First-principles data

Formula	Space group	Case	Theory	Volume [Å³/atom]
AgIn2AsSe2	I-4m2	-	MS0	28
ordered Hf0.5Zr0.5TiVRu	P-4m2, tetragonal	-	r2SCAN+D3(BJ)	16
MgHfTiO5	Cmc21, orthorhombic	+0.8% isotropic strain within the (001) plane	r2SCAN	12
AlNb2Mo	Immm, orthorhombic	-	rMS-RPBEl	17
SrSnS3	Pm-3m	at 12 GPa	PBEsol	21
CuAgZnBr4	P1, triclinic	-	GFN1-xTB (tight binding)	30
Ti3NO2	P-3m1, trigonal	-	HISS	9
IrNi8	I4/mmm, tetragonal	-	r2SCAN	11